A B-site vacancy next to Be incorporated on the B sublattice (VB–BeB) in h-boron nitride (at the measured lattice, charge -1, spin 1/2, about C1 symmetry, nucleus: B with 3 N at 1.39 to 1.44 Å, 1.41 Å from the atom with the most spin) was studied in r2SCAN on HSE06 geometries, where its ¹¹B quadrupolar coupling constant CQ equals 3.74 MHz and its local spin population from Voronoi analysis equals -0.001 electrons.